DFT results

compound, space group, functional, result
K7CaLu2B15O30, R32, r²SCAN shifted to the HSE06 gap, direct absorption edge (α = 1 μm⁻¹) 6.99 eV; computed absorption onset energy minus bandgap 0.80 eV; direct absorption edge (α = 10 μm⁻¹) 8.12 eV; absorption coefficient at 589 nm from direct transitions 0.00 per μm; ideal PCE at 0.5 μm absorber thickness (direct transitions only) 0.0 %
NaTiO2, C2/m, r²SCAN+U, elastic modulus c11 294 GPa; elastic modulus c12 100 GPa; elastic modulus c13 47.8 GPa; elastic modulus c22 172 GPa; elastic modulus c23 52.8 GPa; elastic modulus c33 194 GPa
GdNpSe4, Imm2, r²SCAN+rVV10, 5d-projected electron count per Gd site in the occupied bands 1.9; 4f-projected electron count per Gd site in the occupied bands 7.1; centre of gravity of the occupied Gd 4f states with respect to the Fermi energy -5.03 eV; 6d-projected electron count per Np site in the occupied bands 2.2; 5f-projected electron count per Np site in the occupied bands 4.0; centre of gravity of the occupied Np 5f states with respect to the Fermi energy -0.83 eV
La4PtS7, C2/m, r2SCAN, imaginary dielectric function ε_2 (interband only) at 3 eV 2.9; imaginary dielectric function ε_2 (interband only) at 5 eV 8.0